When V3PtGeSi3 [P4mm] is calculated with PET-MAD-S 1.6 (machine-learned potential) (remark: without LO-TO splitting), the ω$_{max}$(Γ) is 351 cm^-1.
When HfNi4Au [F-43m] is calculated with OFR2, the N(E) within ~0.2 eV of E$_F$ is 0.619 states/eV per atom.
When LiRhPdZn [#216] is calculated with WC, the atomic volume is 13 Å³/atom.
We ran r2SCAN+rVV10 on SrCuNiZn$_2$ [#63] and found that its atomic volume is 18 Å³/atom.
When WCo [#51] is calculated with DFT-r2SCAN, the N(E) within ~0.2 eV of E$_F$ is 0.814 states/eV per atom and the mean Fermi speed is 3.994 10⁵ m/s.
When Ba$_2$OsH$_6$ [#225] is calculated with DFT-HSE06, the density is 6.025 g/cm3, the mean nearest-neighbor separation is 1.982 Å, the lattice parameter a is 8.037 Å and the avg. NN distance at the Os site (6 neighbors) is 1.732 Å.
We ran DFT-r2SCAN on SrCaZnN$_2$ [#107] and found that its atomic volume is 18 Å³/atom.
We ran DFT-PBEsol on Nb$_2$Pd$_2$LiAg [#38] and found that its lowest zone-center optical phonon frequency (negative if imaginary) is -95.09 cm^-1.
We ran TM on SrCu$_3$S$_2$O$_2$ [#38] (remark: doubtful: it includes the strain energy of another functional's geometry) and found that its SrCu$_3$O$_4$–SrCu$_3$S$_4$ mixing energy (Cmmm endmembers as reference) is 109.7 meV atom⁻¹.
When MgHfZrPd [#99] is calculated with DFT-HSE06, the N(E) within ~0.4 eV of E$_F$ is 0.456 states/eV per atom.
We ran TM on NbNiCo$_4$ [#216] and found that its N(E) within ~0.2 eV of E$_F$ is 1.471 states/eV per atom, its spin polarization near E$_F$ is -66.67 % and its largest single-site spin moment (m$_{max}$) is 1.346 Bohr magnetons.
When BaAuIn3 [I4mm] is calculated with PET-MAD-S 1.6 (machine-learned potential) (remark: without LO-TO splitting), the ω$_{max}$(Γ) is 153 cm^-1.
When Pt$_5$Au [#123] (biaxially strained by +2.4% in the (001) plane) is calculated with SevenNet-0 (machine-learned potential), the strain energy is 5.053 meV atom⁻¹ and the average in-plane normal stress (+ tensile, − compressive) is 1.907 GPa.
When Ag$_2$CdSe$_4$ [#88] (at p = 6 GPa) is calculated with DFT-HSE06, the atomic volume is 21 Å³/atom.
We ran r2SCAN+rVV10 on VPb$_2$Cl$_6$ [#12] and found that its directionally averaged hole effective mass (harmonic mean) is 2.271 m_0 and its largest single-site spin moment (m$_{max}$) is 2.600 Bohr magnetons.
We ran r2SCAN-L on AgAl$_7$ [#123] (remark: doubtful) and found that its N(E) within ~0.2 eV of E$_F$ is 0.367 states/eV per atom.
We ran DFT-r2SCAN on Sr2HfS4 [I4/mmm] and found that its atomic volume is 26 Å³/atom.
When yttrium fluoroselenide [#129] is calculated with DFT (LDA), the lowest zone-center optical phonon frequency (negative if imaginary) is 104.7 cm^-1.
We ran vdW-DF-cx on ScRhPtIn [#119] (remark: doubtful: it includes the strain energy of another functional's geometry) and found that its formation enthalpy is -0.9 eV atom⁻¹.
When MgZn3S2Te2 [C2] (-0.8% uniaxial strain along [100]) is calculated with DFT-PBEsol, the atomic volume is 24 Å³/atom.
We ran DFT-PBEsol on MoAgPt [I4mm] and found that its in-plane ρ$_0$ × λ (⊥ c) is 8.550 10⁻¹⁶ Ω m², its ρ$_{0λ}$ along c is 14.09 10⁻¹⁶ Ω m², its ν$_{VRH}$ is 0.304, its longitudinal sound speed in the polycrystalline material is 4.854 km s⁻¹, its transverse elastic wave velocity in the polycrystal is 2.574 km s⁻¹ and its Debye temperature from elastic constants is 343.6 K.
We ran DFT-r2SCAN on sodium hydrogen sulfide [#87] (biaxially strained by +1.2% in the (001) plane) and found that its out-of-plane strain ε$_⊥$ for the (001) orientation is -0.136 %.
When Cu$_2$PbTe$_3$ [#44] is calculated with DFT-PBEsol, the Debye temperature from elastic constants is 152.0 K.
We ran AM05+U on Mg$_3$Mn$_3$Se$_4$Te$_2$ [#156] (biaxially strained by +2% in the (0001) plane) (remark: not the ground state) and found that its largest single-site spin moment (m$_{max}$) is 4.590 Bohr magnetons.